Calculated properties

DFT-PBEsol run on 8-formula-unit perovskite SrZrO3 supercell with 1 Bi_Sr and 1 K_Sr, stress-free P1 structure, lowest-energy arrangement identified (remark: not checked against measurements; functionals give different space groups) finished: lowest zone-center optical phonon (40-atom cell, no LO-TO splitting) = 37 cm-1, highest zone-center optical phonon (40-atom cell, no LO-TO splitting) = 778 cm-1
DFT-PBEsol run on Ruddlesden-Popper phase Sr4Ti3O10 with 4 Pb substituted for Sr in a cell of 2 formula units, stress-free P1 structure, lowest-energy arrangement identified (remark: not checked against measurements) finished: lowest zone-center optical phonon (34-atom cell, no LO-TO splitting) = 34 cm-1, highest zone-center optical phonon (34-atom cell, no LO-TO splitting) = 815 cm-1
DFT-PBEsol run on perovskite superlattice with SrTiO3 and SrHfO3 layered parallel to the (110) plane, 2 then 2 cation planes per repeat, zero-stress cell, Pc (No. 7) (remark: not checked against measurements) finished: lowest zone-center optical phonon (80-atom cell, no LO-TO splitting) = 63 cm-1, highest zone-center optical phonon (80-atom cell, no LO-TO splitting) = 836 cm-1
DFT-PBEsol run on perovskite CaTiO3 with 2 K for Ca and 2 Ta for Ti per 8 formula units, single special quasi-random cell, stress-free bulk, Cc (remark: not checked against measurements) finished: lowest zone-center optical phonon (40-atom cell, no LO-TO splitting) = 79 cm-1, highest zone-center optical phonon (40-atom cell, no LO-TO splitting) = 871 cm-1
DFT-PBEsol run on Sn-substituted perovskite SrHfO3 (2 Sn on Hf sites per 8 formula units), one quasirandom arrangement, vanishing stress tensor, sp. gr. P21/m (remark: not checked against measurements) finished: lowest zone-center optical phonon (40-atom cell, no LO-TO splitting) = 67 cm-1, highest zone-center optical phonon (40-atom cell, no LO-TO splitting) = 805 cm-1
DFT-PBEsol run on rutile TiO2 with 1 Ti replaced by Sb and 1 O by N in a supercell of 16 formula units, most stable configuration found, cell and ions fully relaxed, Cm symmetry (remark: not checked against measurements) finished: lowest zone-center optical phonon (48-atom cell, no LO-TO splitting) = 58 cm-1, highest zone-center optical phonon (48-atom cell, no LO-TO splitting) = 862 cm-1